Relaxed structures from a DFT study of V on Si's site near the interface of SiO2 on the polar faces of 4H-SiC

They can include metastable forms and reference structures, such as a clean host or a free molecule. Learned potentials proposed many of the starting structures, and made any amorphous part.

A periodic cell (C91H8O63Si119V, charge -2, net moment 1 μB), relaxed in r2SCAN:
282
Lattice="11.0972 0 0 -0.4268 11.089 0 -0.8096 0.6209 25.9901" pbc="T T T"
C 4.042 4.564 0.511
C 3.135 7.659 0.625
C 8.361 9.138 0.584
C 7.977 1.114 0.727
C 4.972 1.631 0.705
C 0.957 5.385 0.747
C 9.311 5.992 0.659
C 10.879 0.208 0.774
C 1.891 2.415 0.778
C 7.033 3.935 0.839
C 5.925 6.787 0.779
C 0.198 8.354 0.836
C 5.326 9.809 0.767
C 2.335 10.603 0.761
C 10.02 3.111 0.857
V 7.898 7.23 0.969
Si 2.744 5.869 1.146
Si 7.09 10.334 1.179
Si 3.63 2.879 1.253
Si 1.892 8.859 1.345
Si 9.989 9.57 1.346
Si 1.468 0.704 1.387
Si 6.622 2.208 1.392
Si 0.608 3.643 1.374
Si 8.764 4.392 1.397
Si 5.683 5.103 1.359
Si -0.247 6.64 1.441
Si 4.833 8.096 1.363
Si 4.061 11.042 1.372
Si 9.65 1.421 1.491
C 2.756 5.86 3.127
C 3.625 2.903 3.188
C 5.713 5.109 3.248
C 7.877 7.335 3.188
C 4.864 8.098 3.245
C 1.911 8.834 3.245
C 7.048 10.331 3.153
C 1.479 0.694 3.275
C 9.604 1.42 3.34
C 6.603 2.171 3.274
C 0.628 3.646 3.271
C 8.736 4.388 3.283
C -0.236 6.613 3.302
C 10.004 9.563 3.252
C 4.045 11.044 3.257
Si 6.19 0.434 3.848
Si 2.347 4.145 3.82
Si 7.442 5.643 3.829
Si 4.447 6.36 3.829
Si 1.489 7.095 3.835
Si 9.547 7.835 3.849
Si 6.618 8.572 3.775
Si 3.192 1.189 3.863
Si 0.213 1.926 3.912
Si 8.309 2.666 3.894
Si 5.312 3.395 3.87
Si 10.442 4.881 3.887
Si 3.608 9.324 3.88
Si 0.614 10.049 3.873
Si 8.727 10.776 3.876
C 2.348 4.14 5.746
C 4.453 6.359 5.744
C 1.495 7.089 5.749
C 6.592 8.582 5.722
C 6.175 0.427 5.758
C 3.188 1.184 5.775
C 0.204 1.916 5.8
C 8.3 2.65 5.785
C 5.313 3.388 5.772
C 10.445 4.869 5.779
C 7.441 5.612 5.753
C 9.583 7.83 5.767
C 3.606 9.32 5.779
C 0.621 10.046 5.781
C 8.723 10.773 5.777
Si 7.865 7.345 6.345
Si 1.482 0.683 6.399
Si 9.58 1.41 6.38
Si 6.591 2.146 6.378
Si 3.613 2.905 6.392
Si 0.64 3.647 6.378
Si 8.726 4.382 6.368
Si 5.734 5.126 6.359
Si 2.763 5.861 6.38
Si -0.221 6.602 6.359
Si 4.893 8.084 6.361
Si 1.906 8.813 6.386
Si 10.007 9.546 6.387
Si 7.018 10.284 6.382
Si 4.043 11.038 6.391
C 7.862 7.344 8.241
C 1.479 0.681 8.301
C 9.578 1.402 8.265
C 6.583 2.135 8.272
C 3.612 2.895 8.3
C 0.644 3.639 8.268
C 8.731 4.369 8.26
C 5.727 5.122 8.256
C 2.758 5.853 8.29
C -0.214 6.595 8.251
C 4.889 8.075 8.272
C 1.906 8.807 8.288
C 10.011 9.548 8.287
C 7.016 10.289 8.291
C 4.037 11.032 8.298
Si 6.993 3.868 8.841
Si 9.161 6.126 8.826
Si 7.876 0.925 8.915
Si 4.884 1.661 8.943
Si 1.908 2.411 8.928
Si 10.038 3.117 8.852
Si 4.033 4.619 8.921
Si 1.051 5.359 8.91
Si 6.166 6.842 8.888
Si 3.19 7.576 8.915
Si 0.196 8.312 8.901
Si 8.297 9.054 8.9
Si 5.311 9.792 8.921
Si 2.331 10.532 8.916
Si -0.665 11.275 8.909
C 10.049 3.098 10.722
C 6.983 3.852 10.7
C 9.16 6.123 10.684
C 7.877 0.925 10.836
C 1.905 2.413 10.842
C 4.036 4.614 10.837
C 1.049 5.348 10.829
C 6.165 6.834 10.795
C 3.191 7.572 10.831
C 0.191 8.3 10.8
C 8.295 9.049 10.804
C 5.309 9.788 10.835
C 2.325 10.528 10.812
C -0.669 11.278 10.81
C 4.879 1.655 10.88
Si 8.73 4.358 11.111
Si 1.47 0.678 11.416
Si 5.769 5.096 11.397
Si -0.26 6.565 11.402
Si 7.88 7.302 11.393
Si 1.895 8.803 11.424
Si 10.011 9.546 11.403
Si 7.021 10.28 11.445
Si 9.585 1.427 11.461
Si 6.605 2.166 11.459
Si 3.599 2.904 11.507
Si 0.601 3.625 11.461
Si 2.761 5.848 11.461
Si 4.9 8.063 11.468
Si 4.019 11 11.484
C 8.735 4.336 12.839
C 1.474 0.674 13.277
C 5.812 5.078 13.284
C -0.288 6.532 13.309
C 7.898 7.268 13.293
C 1.875 8.795 13.304
C 10.012 9.556 13.278
C 7.02 10.273 13.337
C 6.617 2.171 13.401
C 0.56 3.623 13.42
C 2.779 5.857 13.374
C 4.915 8.051 13.417
C 4.014 10.976 13.409
C 9.581 1.448 13.452
C 3.579 2.917 13.478
Si 7.633 5.436 13.812
Si 8.353 2.876 13.898
Si 10.192 4.791 13.864
Si 4.55 6.295 13.936
Si 1.416 7.072 13.907
Si 9.593 7.811 13.857
Si 0.614 10.041 13.894
Si 6.166 0.416 13.968
Si 3.159 1.141 13.977
Si 0.224 1.87 14.004
Si 5.344 3.408 13.975
Si 6.658 8.521 13.971
Si 3.553 9.21 14.045
Si 8.725 10.769 13.951
Si 2.241 4.191 14.053
C 8.716 4.407 15.165
H 1.252 7.148 15.354
O 9.535 7.933 15.49
O 0.661 10.202 15.542
O 6.054 0.376 15.581
O 2.951 1.01 15.61
O 5.508 3.618 15.609
O 4.785 6.158 15.568
O 6.98 8.544 15.606
O 8.726 10.496 15.585
O 0.434 1.655 15.666
O 1.977 4.467 15.669
O 3.325 8.924 15.665
Si 1.524 0.529 16.241
Si 8.476 8.982 16.15
H 8.695 4.445 16.252
Si 5.174 4.906 16.535
Si 6.215 0.685 17.144
H 10.39 1.744 17.064
Si 2.38 5.109 17.112
O 2.423 6.726 17.1
Si 3.068 8.219 17.123
O 7.441 1.716 17.302
O 3.865 4.553 17.411
O 4.873 1.397 17.714
O 6.258 5.269 17.669
O 8.733 8.892 17.716
O 4.526 8.135 17.803
O 1.202 11.465 17.837
O 10.009 1.474 17.91
O 6.07 10.344 17.865
O 2.076 9.077 18.066
O 1.483 4.548 18.331
Si 8.599 2.068 18.38
O 8.68 3.692 18.508
O 8.911 6.39 18.68
Si 5.564 9.02 18.66
Si 8.374 7.903 18.946
Si 1.448 10.282 18.956
Si 4.528 2.158 19.109
O 6.761 8.012 19.063
O 2.961 2.529 19.187
Si 5.863 4.988 19.262
O 5.456 3.433 19.369
Si 8.681 4.988 19.487
Si 1.856 3.614 19.63
O 0.035 9.948 19.643
O 8.176 1.323 19.746
H 4.815 5.879 19.749
O 4.832 9.523 19.991
O 0.49 2.898 20.119
O 7.208 5.154 20.143
O 2.478 10.63 20.173
O 4.939 1.119 20.257
O 9.06 8.461 20.273
O 9.786 4.75 20.623
Si 4.029 10.735 20.688
Si -0.997 9.562 20.843
O 2.443 4.487 20.878
Si 8.651 1.035 21.273
Si -0.532 3.474 21.266
O 9.219 10.84 21.302
O 9.524 2.335 21.697
O 1.128 6.53 21.767
O -0.172 8.86 22.032
O 7.296 0.897 22.149
Si 1.646 5.058 22.196
O 4.457 10.667 22.232
O 0.411 4.023 22.456
Si 0.204 7.452 22.762
Si 5.736 11.25 23.089
O 10.049 6.533 23.154
O 2.508 5.141 23.555
O 6.471 10.039 23.808
O 1.216 7.783 23.993
O 5.425 1.151 24.154
O 4.426 3.576 24.27
O 4.932 5.989 24.282
O 3.911 8.283 24.266
O 2.177 10.098 24.287
O 8.755 10.722 24.304
O 0.033 11.66 24.326
O 2.82 1.561 24.361
O 9.736 2.376 24.373
O 8.533 4.896 24.398
O 8.916 8.168 24.459
Si 3.71 4.981 24.632
Si 9.309 6.469 24.681
Si 7.749 9.383 24.703
Si 4.283 2.08 24.827
O 6.644 7.952 24.845
Si 2.386 8.57 24.755
Si 10.054 0.84 24.885
Si 1.503 11.411 24.901
Si 5.13 7.45 24.952
Si 8.723 3.431 25.106
O 7.421 2.33 25.353
O -0.255 6.034 25.352
H 1.011 3.043 25.671
H 6.241 4.554 25.736
H -0.645 8.919 25.731
H 4.447 10.401 25.664

A periodic cell (C91H8O63Si119V, charge -4, net moment 1 μB), relaxed in r2SCAN:
282
Lattice="11.0972 0 0 -0.4268 11.089 0 -0.8096 0.6209 25.9901" pbc="T T T"
C 4.043 4.562 0.51
C 9.35 5.973 0.588
C 3.126 7.667 0.622
C 8.357 9.163 0.572
C 7.974 1.117 0.734
C 4.972 1.638 0.708
C 0.98 5.381 0.744
C 5.891 6.793 0.746
C 10.882 0.205 0.775
C 1.894 2.414 0.782
C 7.043 3.948 0.836
C 0.19 8.35 0.842
C 5.324 9.816 0.769
C 2.334 10.605 0.766
C 10.026 3.099 0.856
V 7.857 7.254 1.025
Si 2.749 5.871 1.143
Si 7.096 10.334 1.173
Si 3.629 2.885 1.252
Si 5.688 5.119 1.345
Si 1.879 8.857 1.342
Si 9.974 9.566 1.338
Si 1.464 0.705 1.386
Si 6.629 2.224 1.388
Si 0.61 3.648 1.369
Si 8.792 4.419 1.37
Si -0.261 6.618 1.421
Si 4.83 8.096 1.353
Si 4.061 11.045 1.371
Si 9.651 1.418 1.489
C 2.757 5.864 3.13
C 3.624 2.909 3.189
C 5.715 5.117 3.244
C 7.872 7.34 3.25
C 4.863 8.103 3.243
C 1.908 8.837 3.244
C 7.045 10.335 3.159
C 1.476 0.697 3.276
C 9.602 1.422 3.342
C 6.603 2.179 3.272
C 0.627 3.649 3.273
C 8.738 4.398 3.275
C -0.24 6.613 3.298
C 9.998 9.564 3.254
C 4.044 11.049 3.257
Si 6.192 0.441 3.846
Si 2.343 4.15 3.818
Si 7.446 5.65 3.834
Si 4.449 6.364 3.826
Si 1.482 7.096 3.829
Si 6.619 8.575 3.787
Si 3.191 1.193 3.859
Si 0.21 1.931 3.911
Si 8.311 2.677 3.887
Si 5.313 3.405 3.865
Si 10.439 4.886 3.885
Si 9.542 7.833 3.853
Si 3.607 9.326 3.875
Si 0.608 10.05 3.868
Si 8.725 10.778 3.877
C 2.343 4.144 5.748
C 4.453 6.362 5.746
C 1.49 7.092 5.748
C 6.586 8.591 5.736
C 6.173 0.436 5.759
C 3.186 1.188 5.771
C 0.202 1.92 5.802
C 8.3 2.656 5.785
C 5.311 3.394 5.77
C 10.441 4.872 5.783
C 7.438 5.609 5.764
C 9.586 7.835 5.775
C 3.603 9.325 5.777
C 0.62 10.051 5.777
C 8.722 10.78 5.782
Si 7.864 7.347 6.346
Si 1.48 0.685 6.394
Si 9.578 1.418 6.386
Si 6.59 2.157 6.381
Si 3.612 2.909 6.388
Si 0.633 3.651 6.384
Si 8.723 4.386 6.378
Si 5.735 5.128 6.366
Si 2.76 5.866 6.377
Si -0.226 6.605 6.365
Si 4.89 8.089 6.363
Si 1.901 8.816 6.382
Si 10.007 9.549 6.387
Si 7.014 10.292 6.384
Si 4.041 11.045 6.388
C 7.862 7.346 8.248
C 1.478 0.684 8.292
C 9.578 1.414 8.275
C 6.583 2.148 8.277
C 3.611 2.897 8.292
C 0.634 3.642 8.278
C 8.728 4.374 8.269
C 5.725 5.123 8.264
C 2.752 5.858 8.283
C -0.223 6.596 8.259
C 4.883 8.081 8.27
C 1.9 8.811 8.285
C 10.011 9.553 8.283
C 7.012 10.299 8.288
C 4.035 11.039 8.296
Si 7.873 0.934 8.92
Si 4.887 1.669 8.946
Si 1.907 2.411 8.922
Si 10.023 3.133 8.886
Si 7.001 3.877 8.868
Si 4.024 4.622 8.914
Si 1.045 5.364 8.913
Si 9.154 6.12 8.852
Si 6.161 6.848 8.887
Si 3.185 7.581 8.912
Si 0.19 8.311 8.905
Si 8.295 9.064 8.894
Si 5.309 9.799 8.918
Si 2.329 10.537 8.913
Si -0.664 11.279 8.906
C 6.989 3.865 10.733
C 9.149 6.119 10.717
C 7.875 0.935 10.832
C 1.909 2.408 10.823
C 10.027 3.121 10.768
C 4.019 4.616 10.815
C 1.043 5.352 10.823
C 6.154 6.845 10.784
C 3.185 7.577 10.822
C 0.186 8.295 10.804
C 8.293 9.067 10.784
C 5.306 9.796 10.828
C 2.325 10.531 10.807
C -0.664 11.279 10.796
C 4.887 1.663 10.885
Si 8.711 4.379 11.252
Si 1.469 0.681 11.414
Si 5.747 5.107 11.388
Si -0.268 6.556 11.431
Si 7.87 7.325 11.384
Si 1.89 8.805 11.421
Si 10.008 9.549 11.396
Si 7.019 10.293 11.436
Si 9.588 1.42 11.462
Si 6.618 2.176 11.49
Si 3.598 2.908 11.5
Si 0.613 3.624 11.457
Si 2.751 5.851 11.451
Si 4.893 8.071 11.46
Si 4.019 11.007 11.481
C 8.681 4.394 13.01
C 5.745 5.098 13.237
C 7.876 7.334 13.246
C 1.473 0.676 13.273
C -0.295 6.51 13.341
C 1.873 8.798 13.297
C 10.014 9.544 13.269
C 7.011 10.294 13.325
C 9.595 1.411 13.394
C 6.643 2.18 13.434
C 0.605 3.613 13.362
C 2.759 5.868 13.358
C 4.902 8.064 13.405
C 4.013 10.983 13.403
C 3.591 2.918 13.467
Si 9.576 7.798 13.848
Si 7.51 5.553 13.883
Si 4.518 6.306 13.913
Si 1.401 7.075 13.903
Si 6.646 8.55 13.948
Si 0.61 10.043 13.881
Si 8.73 10.766 13.921
Si 6.165 0.435 13.964
Si 3.156 1.147 13.964
Si 0.209 1.887 13.998
Si 8.451 2.847 14.009
Si 5.358 3.425 13.961
Si 2.25 4.188 14.02
Si 10.237 4.708 13.96
Si 3.547 9.22 14.035
C 9.341 3.828 15.332
H 1.269 7.167 15.351
O 9.512 7.941 15.481
O 0.667 10.188 15.534
O 2.957 1.004 15.601
O 5.497 3.634 15.597
O 1.986 4.466 15.646
O 4.733 6.175 15.55
O 6.955 8.576 15.589
O 8.722 10.506 15.563
O 5.612 11.452 15.581
O 0.439 1.635 15.656
O 3.323 8.934 15.661
Si 8.455 8.994 16.127
Si 1.527 0.52 16.222
H 9.634 3.633 16.353
Si 5.188 4.936 16.505
H 10.347 1.716 17.033
Si 6.189 0.689 17.137
Si 2.389 5.108 17.086
O 2.412 6.727 17.099
Si 3.058 8.219 17.11
O 7.413 1.715 17.314
O 3.876 4.568 17.395
O 4.845 1.408 17.7
O 6.245 5.302 17.667
O 8.704 8.903 17.698
O 4.511 8.134 17.803
O 1.201 11.461 17.824
O 9.988 1.474 17.9
O 6.036 10.354 17.874
O 2.069 9.074 18.065
O 1.489 4.551 18.309
Si 8.578 2.064 18.38
O 8.651 3.68 18.55
O 8.895 6.4 18.683
Si 5.544 9.023 18.66
Si 8.357 7.914 18.93
Si 1.442 10.285 18.947
Si 4.516 2.17 19.096
O 6.745 8.021 19.062
O 2.95 2.541 19.2
Si 5.841 5.003 19.247
O 5.446 3.442 19.358
Si 8.655 5 19.489
Si 1.842 3.635 19.622
O 0.032 9.954 19.644
O 8.166 1.3 19.741
H 4.786 5.88 19.745
O 4.814 9.519 19.997
O 0.469 2.927 20.103
O 7.18 5.176 20.14
O 4.936 1.123 20.235
O 2.471 10.64 20.164
O 9.043 8.484 20.252
O 9.764 4.775 20.628
Si 4.022 10.745 20.684
Si 10.089 9.567 20.842
O 2.418 4.512 20.872
Si 8.64 1.039 21.272
Si -0.553 3.494 21.259
O 9.219 10.852 21.303
O 9.506 2.35 21.677
O 1.095 6.539 21.781
O -0.197 8.855 22.027
O 7.282 0.91 22.142
Si 1.624 5.071 22.202
O 4.447 10.69 22.226
O 0.397 4.023 22.45
Si 0.165 7.454 22.788
Si 5.727 11.266 23.096
O 10.024 6.527 23.181
O 2.494 5.145 23.552
O 6.455 10.068 23.821
O 1.198 7.811 23.992
O 5.409 1.175 24.144
O 3.897 8.276 24.244
O 4.405 3.582 24.263
O 4.918 5.989 24.265
O 2.193 10.11 24.292
O 8.741 10.728 24.285
O 0.031 11.639 24.327
O 2.805 1.569 24.369
O 9.745 2.359 24.366
O 8.539 4.855 24.375
O 8.94 8.199 24.459
Si 3.699 4.992 24.634
Si 9.289 6.465 24.741
O 6.645 7.936 24.743
Si 7.738 9.364 24.709
Si 4.269 2.093 24.833
Si 2.385 8.575 24.754
Si 10.047 0.823 24.885
Si 5.141 7.458 24.928
Si 1.5 11.41 24.91
Si 8.732 3.416 25.103
O -0.219 6.006 25.34
O 7.429 2.314 25.354
H 1.01 3.044 25.675
H 6.25 4.567 25.732
H -0.662 8.916 25.737
H 4.449 10.406 25.665

A periodic cell (C91H8O63Si119V, charge -3, net moment 2 μB), relaxed in r2SCAN:
282
Lattice="11.0972 0 0 -0.4268 11.089 0 -0.8096 0.6209 25.9901" pbc="T T T"
C 4.051 4.557 0.512
C 9.355 5.968 0.589
C 3.133 7.662 0.623
C 8.365 9.159 0.572
C 7.98 1.111 0.734
C 4.978 1.633 0.709
C 0.986 5.376 0.743
C 5.898 6.787 0.749
C 10.889 0.199 0.776
C 1.9 2.409 0.783
C 7.049 3.943 0.837
C 0.197 8.345 0.842
C 5.33 9.81 0.77
C 2.34 10.599 0.766
C 10.032 3.094 0.857
V 7.864 7.25 1.021
Si 2.756 5.866 1.14
Si 7.103 10.329 1.17
Si 3.636 2.88 1.25
Si 5.694 5.114 1.345
Si 1.886 8.852 1.34
Si 9.981 9.561 1.336
Si 1.471 0.7 1.385
Si 6.635 2.218 1.386
Si 0.616 3.642 1.366
Si 8.797 4.414 1.368
Si -0.255 6.613 1.42
Si 4.836 8.091 1.351
Si 4.067 11.04 1.37
Si 9.658 1.413 1.487
C 2.763 5.86 3.13
C 3.63 2.903 3.191
C 5.721 5.112 3.247
C 4.869 8.098 3.244
C 1.914 8.832 3.247
C 7.05 10.329 3.159
C 1.483 0.691 3.278
C 9.608 1.416 3.342
C 6.609 2.173 3.274
C 0.634 3.643 3.273
C 8.744 4.393 3.276
C -0.233 6.608 3.299
C 7.878 7.336 3.253
C 10.005 9.558 3.256
C 4.049 11.044 3.259
Si 6.197 0.434 3.843
Si 2.35 4.146 3.814
Si 7.452 5.645 3.829
Si 4.455 6.36 3.822
Si 1.489 7.091 3.825
Si 9.548 7.828 3.85
Si 6.624 8.571 3.782
Si 3.196 1.188 3.858
Si 0.217 1.925 3.907
Si 8.316 2.671 3.882
Si 5.318 3.399 3.862
Si 10.445 4.881 3.879
Si 3.612 9.321 3.873
Si 0.613 10.045 3.868
Si 8.73 10.771 3.873
C 2.351 4.14 5.748
C 4.458 6.359 5.747
C 6.589 8.585 5.737
C 6.178 0.428 5.76
C 3.191 1.184 5.777
C 0.207 1.915 5.803
C 8.305 2.649 5.784
C 5.316 3.388 5.773
C 10.448 4.868 5.782
C 7.443 5.604 5.764
C 1.498 7.088 5.75
C 9.592 7.83 5.778
C 3.608 9.32 5.78
C 0.625 10.046 5.784
C 8.726 10.771 5.782
Si 7.868 7.344 6.337
Si 1.484 0.681 6.395
Si 9.582 1.409 6.374
Si 6.595 2.147 6.372
Si 3.617 2.905 6.387
Si 0.642 3.647 6.373
Si 8.729 4.38 6.366
Si 5.739 5.125 6.357
Si 2.767 5.861 6.375
Si -0.217 6.601 6.356
Si 4.895 8.084 6.361
Si 1.908 8.811 6.38
Si 10.01 9.544 6.385
Si 7.019 10.285 6.382
Si 4.045 11.038 6.386
C 7.864 7.343 8.244
C 1.481 0.681 8.303
C 9.58 1.402 8.267
C 6.586 2.136 8.273
C 3.614 2.895 8.302
C 0.646 3.638 8.27
C 8.734 4.367 8.265
C 5.727 5.121 8.261
C 2.76 5.852 8.292
C -0.211 6.593 8.256
C 4.889 8.075 8.278
C 1.907 8.807 8.29
C 10.013 9.548 8.292
C 7.018 10.29 8.297
C 4.039 11.031 8.3
Si 6.995 3.868 8.84
Si 9.163 6.125 8.825
Si 7.878 0.926 8.914
Si 4.886 1.661 8.939
Si 1.91 2.41 8.925
Si 10.04 3.116 8.851
Si 4.035 4.619 8.919
Si 1.053 5.358 8.908
Si 6.168 6.841 8.886
Si 3.19 7.576 8.914
Si 0.197 8.311 8.899
Si 8.298 9.054 8.898
Si 5.313 9.792 8.92
Si 2.333 10.532 8.913
Si -0.663 11.275 8.907
C 10.05 3.098 10.725
C 6.983 3.852 10.703
C 9.161 6.123 10.687
C 7.878 0.926 10.839
C 1.906 2.413 10.844
C 4.036 4.614 10.84
C 1.05 5.347 10.832
C 6.165 6.834 10.798
C 3.191 7.572 10.834
C 0.192 8.3 10.803
C 8.296 9.049 10.807
C 5.309 9.788 10.838
C 2.326 10.528 10.814
C -0.669 11.279 10.812
C 4.88 1.655 10.883
Si 8.731 4.358 11.11
Si 1.471 0.678 11.415
Si 5.77 5.096 11.396
Si -0.259 6.565 11.401
Si 7.881 7.303 11.391
Si 1.895 8.803 11.423
Si 10.011 9.546 11.402
Si 7.021 10.281 11.444
Si 9.586 1.428 11.459
Si 6.605 2.166 11.458
Si 3.599 2.904 11.506
Si 0.602 3.625 11.46
Si 2.762 5.847 11.461
Si 4.9 8.063 11.467
Si 4.019 11 11.483
C 8.735 4.336 12.839
C 1.473 0.674 13.279
C 5.811 5.078 13.285
C -0.288 6.532 13.311
C 7.898 7.269 13.295
C 1.874 8.795 13.305
C 10.012 9.556 13.279
C 7.02 10.274 13.339
C 6.616 2.172 13.403
C 0.56 3.623 13.422
C 2.778 5.857 13.376
C 4.914 8.052 13.419
C 4.013 10.977 13.412
C 9.58 1.448 13.454
C 3.578 2.917 13.482
Si 7.633 5.436 13.811
Si 8.352 2.877 13.898
Si 10.192 4.791 13.864
Si 4.549 6.296 13.936
Si 1.415 7.072 13.907
Si 9.592 7.812 13.857
Si 0.613 10.042 13.894
Si 6.165 0.417 13.969
Si 3.157 1.141 13.979
Si 0.223 1.87 14.005
Si 5.344 3.409 13.976
Si 6.657 8.521 13.971
Si 3.552 9.211 14.045
Si 8.724 10.77 13.951
Si 2.24 4.192 14.053
C 8.716 4.407 15.166
H 1.25 7.15 15.353
O 9.533 7.933 15.491
O 0.658 10.201 15.543
O 6.051 0.379 15.584
O 2.947 1.008 15.613
O 5.505 3.62 15.611
O 4.783 6.159 15.569
O 6.977 8.545 15.607
O 8.724 10.496 15.586
O 0.432 1.655 15.667
O 1.973 4.469 15.671
O 3.32 8.927 15.666
Si 1.52 0.528 16.243
Si 8.473 8.983 16.15
H 8.694 4.445 16.253
Si 5.171 4.907 16.536
Si 6.206 0.694 17.146
H 10.383 1.752 17.061
Si 2.375 5.111 17.114
O 2.42 6.727 17.1
Si 3.062 8.223 17.124
O 7.435 1.722 17.304
O 3.86 4.555 17.411
O 4.864 1.412 17.708
O 6.253 5.271 17.671
O 8.727 8.894 17.716
O 4.52 8.14 17.802
O 1.194 11.463 17.84
O 10.001 1.48 17.906
O 6.057 10.353 17.869
O 2.067 9.078 18.066
O 1.476 4.553 18.331
Si 8.592 2.074 18.384
O 8.673 3.698 18.509
O 8.902 6.394 18.68
Si 5.554 9.026 18.664
Si 8.366 7.907 18.949
Si 1.438 10.281 18.963
Si 4.518 2.164 19.109
O 6.752 8.016 19.056
O 2.953 2.541 19.192
Si 5.858 4.991 19.266
O 5.45 3.437 19.371
Si 8.677 4.993 19.492
Si 1.846 3.627 19.641
O 0.026 9.944 19.647
O 8.169 1.326 19.745
H 4.809 5.883 19.747
O 4.819 9.523 19.992
O 0.48 2.906 20.12
O 7.203 5.159 20.144
O 4.931 1.117 20.245
O 2.47 10.632 20.174
O 9.046 8.468 20.273
O 9.784 4.757 20.622
Si 4.021 10.738 20.696
O 2.427 4.506 20.881
Si 10.089 9.562 20.856
Si 8.639 1.04 21.279
Si -0.54 3.481 21.276
O 9.212 10.849 21.293
O 9.51 2.344 21.69
O 1.1 6.536 21.782
O -0.19 8.856 22.037
O 7.278 0.905 22.138
Si 1.632 5.072 22.212
O 4.45 10.677 22.233
O 0.407 4.019 22.461
Si 0.171 7.45 22.794
Si 5.731 11.258 23.102
O 10.029 6.521 23.179
O 2.503 5.147 23.558
O 6.464 10.06 23.82
O 1.205 7.805 23.996
O 5.414 1.168 24.147
O 3.905 8.27 24.245
O 4.411 3.577 24.263
O 4.929 5.984 24.268
O 2.202 10.105 24.291
O 8.748 10.723 24.283
O 0.037 11.633 24.326
O 2.811 1.565 24.369
O 9.752 2.355 24.368
O 8.544 4.85 24.375
O 8.948 8.193 24.459
Si 3.71 4.987 24.637
Si 9.294 6.459 24.74
Si 7.747 9.359 24.709
Si 4.274 2.088 24.833
O 6.653 7.932 24.75
Si 2.393 8.57 24.754
Si 10.054 0.818 24.884
Si 5.148 7.453 24.93
Si 1.506 11.404 24.908
Si 8.737 3.411 25.102
O -0.214 6 25.339
O 7.434 2.309 25.354
H 1.017 3.038 25.676
H 6.256 4.562 25.733
H -0.655 8.911 25.737
H 4.452 10.401 25.666
